We ran r2SCAN+rVV10 with HSE06 band edges on the hexagonal YCuO<sub>2</sub>(11-22)/cubic SnF<sub>3</sub>(100) interface and found that its valence offset (film less substrate) is 1.78 eV and its conduction offset (film less substrate) is 1.74 eV.
We ran r2SCAN+rVV10 on P63/mmc Ti(10-10) on Fm-3m NbC(100) and found that its work of separation is 3.63 J/m², its shortest distance across is 2.08 Å and its contact potential is 0.28 eV.